Computed values

Crystal  Space group  Functional  Remark  E_mix (ref. Cu2ZnZrSe4 and Ag2ZnZrSe4, both Fmm2) [meV atom⁻¹]
CuAg3Zn2Zr2Se8  C2, monoclinic  MN15  doubtful: it includes the strain energy of another functional's geometry  0.162